Simulation summary

Calculations on Ca2Sn3PbTe6 (C2) with HSE yield an energy of mixing from CaPb2Te3 and CaSn2Te3 in the Immm structure of 1.054 meV/atom.

Calculations on orthorhombic PbSnCaTe3 (#44) with r²SCAN yield an energy of mixing from CaPb2Te3 and CaSn2Te3 in the Immm structure of 1.907 meV/atom.